{"formula": "W2Mo2S7Se", "sg": "P3m1", "xc": "r2SCAN+D3(BJ)", "mean atomic volume [Å^3/atom]": 18}